Simulation summary

| crystal | space group | case | method | remark | result |
|---|---|---|---|---|---|
| amorphous gallium zinc oxide with an atomic Ga:Zn ratio of 1:5 | - | O atom (bonded to 4 Zn; 2.34 Å from the defect) at an O vacancy (charge 0; the missing O was bonded to 4 Zn; nearest metals Zn at 1.5 Å, Zn at 1.6 Å, Zn at 2.3 Å, Zn at 2.4 Å and Zn at 3.6 Å) | r²SCAN | not checked against measurements; a learned potential made the glass; with the core hole its sign may differ | initial-state O 1s core-level binding energy shift relative to the O average in the defect-free film 0.27 eV; initial-state O 1s core-level binding energy shift relative to the same atom in the defect-free structure 0.10 eV |
| amorphous-phase InGaZnO<sub>4</sub> | - | O atom (bonded to 1 In, 1 Ga and 2 Zn; 3.17 Å from the defect) at an O vacancy holding one H (charge -1; as H on metal; the missing O was bonded to 1 In, 1 Ga and 1 Zn; nearest metals Ga at 1.4 Å, In at 1.7 Å, Zn at 2.2 Å, Zn at 3.3 Å and In at 3.5 Å) | HSE06 on r2SCAN geometries | such values missed their lab check; a learned potential made the glass; metals trap two of the electrons, and in HSE06 such forms are almost never as stable as charge +1 | ¹⁷O quadrupolar coupling constant C_Q 3.36 MHz |
| ZnO (zinc oxide) | - | Mn interstitial (Mn<sub>i</sub>) | DD-RSH-CAM | a lower state may be missing; this method missed its lab check on levels | emission linewidth at 300 K for electron capture by the +3 charge state 0.86 eV |
| the sublimation 1/2 Zn2(C5H11N2)4(s) → ZnC10H22N4(g) (C5H11N2 has SMILES C=C(C)[N-]N(C)C) | - | molecular crystal, space group P21, 2 formula units per primitive cell | PBE0-D4//rev-vdW-DF2 | the same calculation in rev-vdW-DF2 missed its lab check on differences between like compounds | ΔE<sub>sub</sub> (static, no vibrations) 141.3 kJ mol⁻¹; ΔH<sub>subl</sub> at 298 K (est., static energy less 2RT) 136.3 kJ mol⁻¹ |
| OH-terminated α-cristobalite SiO<sub>2</sub>(101) bearing 4.9 single Si–OH groups per square nanometer | - | Cl atom (in C3H7ClSi; bonded to Si; accepting an H bond from O) of the adsorbed product of the step O-Si(nPr)Cl2* + H → O-Si(nPr)Cl* + HCl (earlier: Si(nPr)Cl3 binds at O-H and loses Cl as HCl), coverage 0.61 per nm² | HSE06 ΔSCF on r2SCAN+rVV10 geometries | its lab check passed, but had no case like this; the product may have lower forms | Cl 2p3/2 core-level binding energy (CLBE, from the surface's pre-adsorption vacuum level, aligned to one measured peak) 205.43 eV |
| bare W(110) | - | HfCl4 adsorbed on a full inhibitor layer of butanethiol (bound by BuSH → C4H9* + S* + ½ H2; 2.7 per nm²), 1.48 nm² cell | transition-state theory on optB88-vdW//r2SCAN+rVV10 | not checked against measurements; with estimated vibrations | Arrhenius E<sub>des</sub> for intact molecular desorption at 250 °C 0.61 eV; log10 of the rate constant for non-dissociative desorption in s⁻¹ at 150 °C 9.2; log10 of the rate constant for non-dissociative desorption in s⁻¹ at 250 °C 10.6; log10 of the rate constant for non-dissociative desorption in s⁻¹ at 350 °C 11.5 |
| unsupported monoclinic θ-Al<sub>2</sub>O<sub>3</sub>(100) film (C2/m, 5 cation layers) | - | indexed on a 11.8 × 2.9 × 5.6 Å cell, bare | PBEsol on r2SCAN+rVV10 geometries | not checked against measurements | surface energy (mean of both faces) 1.04 J m⁻²; energy relative to the bulk α (corundum, R-3c) phase 305.9 meV per cation; energy of the crystal that it was cut from relative to the bulk α (corundum, R-3c) phase 94.7 meV per cation; vacuum-level difference ΔE<sub>vac</sub> between the two sides (absolute value) 2.46 eV |
| cubic diamond (carbon) | - | substitutional Hf dopant (HfC), with the pure elements as reservoirs | rev-vdW-DF2 with HSE06 band edges | not converged with the cell's size; not checked against measurements | defect formation enthalpy with the Fermi energy at midgap 13.20 eV; defect charge state q (E<sub>F</sub> at midgap) 0.00 e |
| amorphous indium gallium oxide with an atomic In:Ga ratio of 3:1 | - | O atom (bonded to 3 In; 2.57 Å from the defect) at interstitial H (charge -1; as a hydroxyl; nearest metals In at 2.6 Å, In at 2.8 Å, In at 2.8 Å, In at 2.9 Å and Ga at 3.0 Å) | r²SCAN | not checked against measurements; a learned potential made the glass; the structure isn't a minimum in HSE06; it may ionize in a larger cell; metals trap two of the electrons, and in HSE06 such forms are almost never as stable as charge +1; includes a lasting rearrangement of the glass; without the cell's charged background, about 0.2 eV higher per unit of positive charge; with the core hole its sign may differ | initial-state O 1s core-level binding energy shift relative to the O average in the defect-free film 0.06 eV; initial-state O 1s core-level binding energy shift relative to the same atom in the defect-free structure 0.27 eV |
| gas-phase dissociative ionization e⁻ + AlCl3(PMe3) → AlCl3 + PMe3⁺ + 2 e⁻ | - | - | B2GP-PLYP-D3(BJ)//ωB97X-D3(BJ) | not checked against measurements | thermochemical threshold E<sub>th</sub>(0 K) 9.34 eV |
| diamond cubic Si | Fd-3m | Au on Si's site, in its lowest form at each charge | DD-r2SCAN | the spin is unsure | lowest eigenvalue of the elastic dipole tensor in charge state 0 (positive for lattice expansion) -5.5 eV; intermediate eigenvalue of the elastic dipole tensor in charge state 0 (positive for lattice expansion) 0.7 eV; largest principal value of the elastic dipole tensor in charge state 0 (positive for lattice expansion) 9.1 eV |
| gaseous RuOCl⁻ | - | quintet, anion of: chlorooxoruthenium | r2SCAN-D4//ωB97X-D3(BJ) | - | ΔE<sub>elec</sub>(triplet − quintet) 0.43 eV |
| orthorhombic TiSi<sub>2</sub> (titanium disilicide) | Cmcm | off-center Pt_Ti | GGA-PBEsol | not checked against measurements | formation energy relative to the most stable Pt site in the extreme Ti-rich limit, where a native defect has zero formation energy 3.95 eV; formation energy relative to the most stable Pt site in the extreme Si-rich limit, where a native defect has zero formation energy 0.16 eV; relative formation energy of Pt (most stable site = 0) at chemical potentials midway between the two limits 2.06 eV |
| 1,3-CHD/Ru(0001) | - | 1.02 nm² cell, chd: 1,3-cyclohexadiene | optB88-vdW//rev-vdW-DF2 | not checked against measurements | average adsorption energy per adsorbate at a coverage of 2.0 nm⁻² (negative if bound) -2.14 eV; average adsorption energy per adsorbate at a coverage of 2.9 nm⁻² (negative if bound) -1.98 eV |
| gas-phase ligand exchange Ru(C2H5)Cp(CO)2 + Al(CH3)2Cl → RuCpCl(CO)2 + Al(C2H5)(CH3)2 | - | - | transition-state theory with Eckart tunneling on PBE0-D3(BJ)//ωB97X-D3(BJ) | not checked against measurements | base-10 logarithm of the limiting high-pressure rate constant k<sub>∞</sub> in cm³ molecule⁻¹ s⁻¹ at 100 °C -33.3; base-10 logarithm of the limiting high-pressure rate constant k<sub>∞</sub> in cm³ molecule⁻¹ s⁻¹ at 200 °C -29.6; base-10 logarithm of the limiting high-pressure rate constant k<sub>∞</sub> in cm³ molecule⁻¹ s⁻¹ at 300 °C -27.2; base-10 logarithm of the limiting high-pressure rate constant k<sub>∞</sub> in cm³ molecule⁻¹ s⁻¹ at 400 °C -25.4 |
| monoclinic hafnium oxide | P2<sub>1</sub>/c | H substitutional on O (HO), on the 4e site with 3 Hf + 1 O neighbours at a mean 2.19 Å | DD-RSH-CAM | a charge may not be stable; this method missed its lab check on levels | E<sub>ZPL</sub> (hole capture, initial charge 0) 6.03 eV; Franck–Condon shift for hole capture at charge 0 1.04 eV; average vibrational quantum for hole capture by a center of charge 0 66 meV; lower-bound Huang-Rhys factor for capture of a hole by the defect with charge 0 15.8; crossing-point barrier for nonradiative multiphonon hole capture by the center in charge state 0 5.98 eV; photoluminescence peak energy for radiative recombination of a valence-band hole with the defect in charge state 0 4.99 eV |
| gaseous ScCl3(OH2) | - | name: aquatrichloroscandium | ωB97M-V//ωB97X-D3(BJ) | not checked against measurements | vertical ionization potential 11.11 eV; adiabatic ionization energy 10.20 eV; vertical electron affinity 0.40 eV; electron affinity E(optimized neutral) − E(optimized anion) 1.09 eV; negative-ion vertical detachment energy 1.84 eV |
| pristine RuAl(110) | - | surface Ru atom (bonded to 6 Al and 4 Ru, and to O and Ru of the adsorbate; 0.1 Å below the adsorbate-free surface's top heavy atom; one of 2 alike) beside reacted RuO4 (split into O2Ru (on Al and Ru) and 2 × O (on Al and Ru)), coverage 1.00 per nm² | r2SCAN ΔSCF on r2SCAN+rVV10 geometries | its lab check passed, but had no case like this; its calibration, in a metal, may not carry over; other products may be lower | Ru 3d5/2 core-level binding energy relative to E<sub>F</sub> (calibrated against one experimental peak) 279.00 eV |
| a-In–Ga–Zn–O with cation ratio In:Ga:Zn = 1:3:6 | - | O atom (bonded to 3 Zn; 3.12 Å from the defect) at an O vacancy (charge +2; the missing O was bonded to 1 Ga and 2 Zn; nearest metals Ga at 1.8 Å, Zn at 2.6 Å, Zn at 3.0 Å, Zn at 3.3 Å and Zn at 3.5 Å) | r²SCAN | such values missed their lab check; a learned potential made the glass; includes a lasting rearrangement of the glass | ¹⁷O quadrupolar coupling constant C_Q 4.84 MHz; electric field gradient asymmetry parameter 0.80 |
| 3C-silicon carbide | F-43m | Fe substitutional on C (FeC), charge +1, 1 unpaired electron, Fe relaxed off the site, like an interstitial beside a vacancy | GGA-PBEsol | from a small supercell, whose images affect the defect strongly; rough, as it relaxed to another structure than r2SCAN's; that move may be an artifact of one k-point | shortest Fe–C distance among the neighbors of Fe and of its initial site 1.98 Å; iron–carbon separation (2nd–3rd closest C atoms neighbouring Fe or its initial position) 2.03 Å; distance r(Fe–Si) to the 3 nearest Si atoms adjacent to Fe or to its site before relaxation 2.20 Å; Fe–Si distance (4th to 5th nearest Si among the neighbors of Fe and of its initial site) 2.36 Å; iron–silicon separation for the 6th closest Si in the combined coordination environment of Fe and its unrelaxed site 2.36 Å; iron–silicon separation for the 7th closest Si in the combined coordination environment of Fe and its unrelaxed site 3.73 Å |
| CrB-type VB | Cmcm | - | LAK | not checked against measurements | areal ballistic conductance for transport normal to the (111) plane 0.534 ×10¹⁵ S/m²; orientation-averaged ballistic conductance per unit area 0.550 ×10¹⁵ S/m² |
| the gas-phase dissociative electron attachment e⁻ + WF(NH2) → W(NH2) + F⁻ | - | - | CCSD(T)//ωB97X-D3(BJ) | not checked against measurements; a ground state's spin is unsure | thermochemical threshold E<sub>th</sub>(0 K) 2.64 eV |
| gas-phase dissociative ionization e⁻ + BMe2(PH3) → BMe(PH3) + CH3⁺ + 2 e⁻ | - | - | ωB97M-V//ωB97X-D3(BJ) | not checked against measurements; a ground state's spin is unsure | thermochemical threshold E<sub>th</sub>(0 K) 13.72 eV |
| monolayer In<sub>2</sub>Se<sub>3</sub> with the α-In<sub>2</sub>Se<sub>3</sub>-type structure | - | at +1% biaxial strain, in a form with sixfold metals and the middle anion moved towards a lower metal, on the polar form's lattice | DFT-LDA | not checked against measurements | energy measured from that of the polar configuration 8.89 meV per 5-atom cell |
| pristine TiN(100) | - | isopropanol adsorbed, 1.16 nm² cell, gas at 10 Pa | transition-state theory on optB88-vdW//r2SCAN+rVV10 | not checked against measurements; its electronic state is in doubt | log10 of the fractional coverage of physisorbed or chemisorbed intact molecules in equilibrium with the gas at 250 °C, not counting reactions -4.5 |
| SiHI<sub>3</sub> surface species on a CoSi<sub>2</sub>(111) slab with silicon termination | - | - | rev-vdW-DF2 | this method missed its lab check | energy of adsorption (negative = exothermic) -0.67 eV; formation energy relative to HI(g), SiH<sub>4</sub>(g) and H<sub>2</sub>(g) -2.68 eV |
| Co at the Σ7 (111) twist grain boundary in fcc Cu | - | substituting for Cu, 0.86 solute atoms per nm² | r²SCAN | the solute's site lies off the boundary plane; the solute changed the boundary's structure | minimum Co-Cu distance 2.52 Å; solute-induced expansion normal to the boundary (relative to the clean boundary) 0.00 Å |
| gaseous TaMe | - | name: methyltantalum | B2GP-PLYP-D3(BJ)//ωB97X-D3(BJ) | - | electronic energy of the S = 2 state relative to the S = 1 state 0.44 eV |
| slab model of the orthorhombic Pbcn ZrO<sub>2</sub> (001) surface (free-standing, 6 cation layers) | - | indexed on a 5.0 × 5.6 × 5.2 Å cell, with 2 H2O taken up on each face per 28 Å² cell | r2SCAN on r2SCAN+rVV10 geometries | not checked against measurements; the Pbcn crystal isn't quite a minimum; it may have no barrier to the lower form; sensitive to the arrangement of H; only metastable | vacuum-level difference ΔE<sub>vac</sub> between the two sides (absolute value) 0.00 eV |
| gas-phase reaction WCl5 + Si(O)(OSiH3)2 → W(OSiCl(OSiH3)2)Cl4 | - | second reactant: a molecular model of a silanone, which is an Si=O; surface modeled: silica | ωB97X-D3(BJ) | - | q(W) (Hirshfeld, product) 0.61 e; Hirshfeld charge of the reaction-site Si atom in the product 0.56 e |
| Al(CH<sub>3</sub>)F* dissociation to Al(CH<sub>3</sub>)* + F* on the CoAl(110) surface exposing both Al and Co | - | - | RPBE//rev-vdW-DF2 | - | E<sub>TS</sub> − E<sub>IS</sub>, with the adsorbed reactant as initial state 0.62 eV |
| free-standing (-111) slab of monoclinic (P21/c) Hf<sub>0.5</sub>Zr<sub>0.5</sub>O<sub>2</sub> with 5 cation layers | - | Hf and Zr in alternate planes, with 1 H2O taken up on each face per 44 Å² cell | one-shot HSE06 on r2SCAN+rVV10 orbitals and geometries | not checked against measurements; sensitive to the arrangement of H; the k-mesh can miss a band edge | IE (higher-E<sub>vac</sub> face) 7.74 eV; ionization energy of the surface with the lower vacuum level 7.18 eV; χ (face with higher E<sub>vac</sub>) 2.21 eV; electron affinity relative to the lower of the film's two vacuum levels 1.64 eV; calculated band gap (counting any surface states) 5.53 eV |